We ran PBEsol on a (001)-oriented surface of monoclinic lanthanum tantalate (11.4 Å thick layer) and found that its calculated minimum vertical band gap is 3.910 eV.
When PbZr2SiO8 (I-4m2) is calculated with PBE (remark: doubtful: it includes the strain energy of another functional's geometry), the mixing energy relative to ZrSiO4 and ZrPbO4 in the I41/amd structure is 55.42 meV/atom.
We ran SCAN on B33 NiZr (Cmcm) and found that its DOS near E_F (about ±0.2 eV) is 0.560 states/eV per atom and its mean carrier speed at the Fermi energy is 3.577 10⁵ m/s.
We ran PET-OMat-S (machine-learned potential) on a B substitutional on Si (BSi) (site 2 of 4) in SnGeSi (P3m1) (1 in every 12 substituted) and found that its ΔE_sub is 1.4 eV.
When the (001) surface of MgAg2 (Immm) (8.8 Å film) is calculated with EAM (force field), the surface energy is 1.1 J/m2.
We ran PBE+D3(BJ) on a freestanding sheet of NbScPS2 (R3m) (1 monolayer) and found that its calculated E_g is 0.0 eV.
We ran PBE on the (010) surface of PtNiSn2 (Pnnm) (14.2 Å film) and found that its DOS near E_F (about ±0.2 eV) is 0.517 states/eV per atom.
We ran PBE on Mo2WSi6 (C222) (remark: doubtful: it includes the strain energy of another functional's geometry) and found that its formation energy is -0.4 eV/atom.